Q: What does r²SCAN+U give for Li2CrF4 (C2/m)?
A: The volume is 11.1 Å³ per atom.

Task: estimate the r²SCAN+D4 result for zabuyelite (Li2CO3) (C2/c).
Answer: net moment 0.00 μB per atom

Task: estimate the PBE result for La₂CSe (R3̄m, No. 166).
Answer: volume 24.8 Å³ per atom

Q: What does r²SCAN give for OsIrB₂ (P6̄m2, No. 187)?
A: The shear modulus is 129.2 GPa and the Young's modulus is 345 GPa.

Q: What does r²SCAN+U give for PbMgF6 (R-3)?
A: The energy of formation is -2.77 eV per atom.

Task: estimate the r²SCAN result for TiMnB (P6̄2m, No. 189).
Answer: energy of formation -0.58 eV per atom

Task: estimate the r²SCAN result for KNaNi₂F₆ (Pmn2₁, No. 31).
Answer: theoretical band gap 3.29 eV

Q: What does r²SCAN give for Pd5Sn3 (P63/mcm)?
A: The energy of formation is -0.43 eV per atom.